## B2NSb in P3m1, +2% biaxial strain in the (0001) plane, other dimensions held
DFT-PBE results
avg. NN distance r_NN: 1.810 Å
shortest N–neighbor distance in the first coordination shell: 1.547 Å
maximum distance from N to its first-shell neighbors: 1.547 Å